Simulation summary

With rVV10, we obtain for C18H10F3NO6S4 in No. 2 (at 1 GPa) a longest distance from F to its first shell of neighbours of 1.368 Å and a change in volume of -5.654 %. With r²SCAN, we obtain for Ni4 Pd1 Pt1 Ru2 in No. 25 a longest distance from Ni to its first shell of neighbours of 2.698 Å.